First-principles data

We ran a collision-limit estimate on CCSD(T)//PBE0-D3(BJ) on the gas-phase reaction BMe2(OtBu) → BMe(OtBu) + Me (remark: not checked against measurements) and found that its upper bound on log10(k∞/s⁻¹) at 200 °C is -26.8, its upper bound on log10(k∞/s⁻¹) at 300 °C is -18.9 and its upper bound on log10(k∞/s⁻¹) at 400 °C is -13.3.